First-principles data

[MACE-MPA-0 (machine-learned potential)] GeMoO4 (space group I4_1md): Hill shear modulus = 82.90 GPa, VRH-averaged elastic modulus E = 218.4 GPa, elastic tensor component C11 = 358.6 GPa, elastic tensor component C12 = 52.36 GPa, elastic tensor component C13 = 148.8 GPa, elastic tensor component C33 = 416.0 GPa
[PBEsol] Ba3STe2 (space group P-3m1): Hill shear modulus = 19.90 GPa, VRH-averaged elastic modulus E = 50.43 GPa, elastic tensor component C11 = 60.32 GPa, elastic tensor component C12 = 20.37 GPa, elastic tensor component C13 = 27.42 GPa
[SevenNet-l3i5 (machine-learned potential)] Pd5Ni (space group P-62m): Hill shear modulus = 44.13 GPa, VRH-averaged elastic modulus E = 122.0 GPa, elastic tensor component C11 = 250.7 GPa, elastic tensor component C12 = 162.7 GPa, elastic tensor component C13 = 117.0 GPa, elastic tensor component C33 = 265.7 GPa
[PET-OMat-S (machine-learned potential)] BAlIn2N3P (space group Amm2): Hill shear modulus = 71.89 GPa, VRH-averaged elastic modulus E = 182.8 GPa, maximum phonon frequency at Γ (simulation cell) = 734.2 1/cm, E_mix (ref. BAl3N3P and BIn3N3P, both Amm2) = 56.12 meV per atom, polycrystalline Poisson's ratio ν (Hill average) = 0.271, empirically estimated Vickers hardness = 10.86 GPa
[PBEsol] Hg5S4Se (space group Imm2): Hill shear modulus = 15.42 GPa, VRH-averaged elastic modulus E = 42.50 GPa, polycrystalline Poisson's ratio ν (Hill average) = 0.378, polycrystalline longitudinal elastic wave velocity vl = 3.193 km/s, aggregate shear-wave velocity VS = 1.413 km/s, Debye temperature (elastic) = 160.2 K
[SevenNet-l3i5 (machine-learned potential)] MoPt2Au (space group P4/mmm): Hill shear modulus = 49.54 GPa, VRH-averaged elastic modulus E = 134.6 GPa, elastic tensor component C11 = 281.6 GPa, elastic tensor component C12 = 84.87 GPa, elastic tensor component C13 = 118.0 GPa, elastic tensor component C33 = 217.8 GPa
[LDA] cubic perovskite BaSiO3: Hill shear modulus = 147.3 GPa, VRH-averaged elastic modulus E = 360.5 GPa, elastic tensor component C11 = 317.2 GPa, elastic tensor component C12 = 167.6 GPa, elastic tensor component C44 = 231.3 GPa
[PET-OMat-S (machine-learned potential)] Hg6S5Se (space group P31m): Hill shear modulus = 15.73 GPa, VRH-averaged elastic modulus E = 42.47 GPa, elastic tensor component C11 = 69.27 GPa, elastic tensor component C12 = 39.79 GPa, elastic tensor component C13 = 32.13 GPa, elastic tensor component C33 = 78.68 GPa
[PET-OMAD-S (machine-learned potential)] Bi2SrLi4 (space group R-3m): Hill shear modulus = 21.48 GPa, VRH-averaged elastic modulus E = 50.57 GPa, elastic tensor component C11 = 65.08 GPa, elastic tensor component C12 = 10.23 GPa, elastic tensor component C13 = 8.20 GPa, elastic tensor component C33 = 52.75 GPa
[PBEsol] Hg3Zn2MgSe4Te2 (space group Cm): Hill shear modulus = 17.03 GPa, VRH-averaged elastic modulus E = 45.87 GPa, maximum phonon frequency at Γ (simulation cell) = 267.7 1/cm, E_mix (ref. MgZn5Se4Te2 and MgHg5Se4Te2, both P31m) = 0.314 meV per atom, polycrystalline Poisson's ratio ν (Hill average) = 0.347, polycrystalline longitudinal elastic wave velocity vl = 3.321 km/s
[PET-OMat-S+D3(BJ) (machine-learned potential)] LiTaOsGe (space group F-43m): Hill shear modulus = 94.02 GPa, VRH-averaged elastic modulus E = 243.7 GPa, elastic tensor component C11 = 270.9 GPa, elastic tensor component C12 = 163.1 GPa, elastic tensor component C44 = 136.5 GPa, polycrystalline Poisson's ratio ν (Hill average) = 0.296
[PET-MAD-S 1.6 (machine-learned potential)] Ga4Ca2Se5S3 (space group P1): Hill shear modulus = 21.17 GPa, VRH-averaged elastic modulus E = 53.64 GPa, maximum phonon frequency at Γ (simulation cell) = 367.0 1/cm, E_mix (ref. CaGa2S4 and CaGa2Se4, both Cccm) = 7.131 meV per atom, polycrystalline Poisson's ratio ν (Hill average) = 0.267, polycrystalline longitudinal elastic wave velocity vl = 4.001 km/s